DFT results

Task: estimate the vdW-DF3-opt1 result for V_Ba[0] in BaRh2P2 [I4/mmm] (25-atom supercell, referenced to the pure elements) (remark: doubtful: it includes the strain energy of another functional's geometry).
Answer: formation energy E_f 2.71 eV

Q: What does PET-MAD-S 1.6+D3(BJ) (machine-learned potential) give for ScSeCl [Pmmn]?
A: The isotropic shear modulus μ (Hill approximation) is 18.62 GPa, the Young's modulus E in the Hill approximation is 46.17 GPa and the Poisson's ratio (Hill) is 0.240.

Task: estimate the r²SCAN+SOC result for Rb2NaMnH6 [P-3m1].
Answer: largest single-site spin moment (m_max) 2.082 μ_B and maximum on-site orbital magnetic moment (absolute value) 0.013 μ_B

Q: What does SevenNet-0+D3(BJ) (machine-learned potential) give for V_Na[0] in NaAsS2 [Cc] (32-atom supercell, referenced to the pure elements)?
A: The formation energy E_f is 2.93 eV.

Task: estimate the DFT-HSE06 result for a (11-20) slab of Ag4Cu3Al [R3m] (7.0 Å thick) (remark: doubtful: it includes the strain energy of another functional's geometry).
Answer: surface energy γ 0.96 J/m^2

Q: What does vdW-DF3-opt1 give for V_Ir[0] (11-fold site) in Zr2Ir3In2 [R-3m] (cell size N_atoms = 28)?
A: The density of electronic states g(E) within roughly 0.4 eV on either side of the Fermi level is 0.430 states/eV per atom.

Q: What does EAM (force field) give for a (10-10) slab of TiTa2Mo6 [P-31m] (13.3 Å thick)?
A: The surface energy γ is 2.29 J/m^2.

Task: estimate the DFT-PBEsol result for a (001) slab of PdIn [P2_13] (7.8 Å thick).
Answer: E_vac − EF 4.44 eV

Q: What does SOGGA11 give for MoSi2-type Au2Al [I4/mmm]?
A: The density of electronic states g(E) within roughly 0.4 eV on either side of the Fermi level is 0.239 states/eV per atom.

Q: What does DFT-r2SCAN give for Y2Co2Zn [Immm]?
A: The density of electronic states g(E) within roughly 0.2 eV on either side of the Fermi level is 0.610 states/eV per atom.

Q: What does HISS+SOC give for ordered Sn0.25Si0.75 [Pmmn]?
A: The calculated Eg (direct) is 1.172 eV.

Q: What does HSEsol give for Ru_Rh in La2RhAs2 [P6_3/mmc] (site fraction 1/6)?
A: The density of electronic states g(E) within roughly 0.4 eV on either side of the Fermi level is 0.307 states/eV per atom.

Task: estimate the SOGGA result for a neutral As vacancy (site 4 of 4) in InGa4NAs4 [Cm] (30-atom cell, from the pure elements) (remark: doubtful: it includes the strain energy of another functional's geometry).
Answer: formation energy E_f 2.39 eV

Q: What does DFT-HSE06 give for BiAs3 [R-3m]?
A: The calculated band gap is 0.00 eV.

Q: What does r²SCAN+rVV10 give for a (11-20) slab of HgSnBi2 [R-3m] (6.6 Å thick) (remark: doubtful)?
A: The density of electronic states g(E) within roughly 0.2 eV on either side of the Fermi level is 0.428 states/eV per atom.

Task: estimate the rev-vdW-DF2 result for a freestanding sheet of InGaSSe2 [R3m] (2L) (remark: doubtful).
Answer: E_vac − EF 4.40 eV

Q: What does r²SCAN+D3(BJ) give for V_N[0] (site 2 of 5) in Nb5WCN5 [Cm] (cell size N_atoms = 36)?
A: The density of electronic states g(E) within roughly 0.4 eV on either side of the Fermi level is 0.238 states/eV per atom.

Task: estimate the PBEsol+DMFT result for a (010) slab of Nb2VSe4 [C2/m] (6.9 Å thick) (remark: not the ground state).
Answer: calculated band gap 0.00 eV

Q: What does DFT-r2SCAN give for a neutral Ba vacancy (14-fold site) in Ba5Sb3 [P63/mcm] (32-atom cell)?
A: The average nearest-neighbor outward relaxation at the defect site is -0.102 Å and the largest displacement of a host atom is 0.452 Å.

Task: estimate the DFT-PBEsol result for a neutral Sb-on-In antisite (site 3 of 5) in In5GaP4Sb2 [Cm] (36-atom cell, from the pure elements).
Answer: formation energy E_f 1.65 eV

Task: estimate the DFT-HSE06 result for ZnCd5B2P2O14 [P1] (remark: doubtful: it includes the strain energy of another functional's geometry).
Answer: energy of mixing ΔE_mix (reference states: Zn3BPO7 and Cd3BPO7, both in space group Cm) 9.588 meV atom⁻¹

Task: estimate the DFT (LDA) result for a freestanding sheet of ZnS2C2O6F6 [R-3] (2L).
Answer: mh* (harmonic average over directions) 2.342 m0

Task: estimate the DFT-PBEsol result for a (100) slab of LaCoPO [P4/nmm] (5.8 Å thick).
Answer: mean distance to the closest neighbouring atom 2.182 Å, slab thickness between the outermost nuclei 4.070 Å and minimum atomic pair distance r_min 2.079 Å

Task: estimate the DFT-PBEsol result for a (001) slab of ordered Cd0.8Hg0.2O [I4/m] (7.1 Å thick) (remark: doubtful).
Answer: E_vac − EF 5.01 eV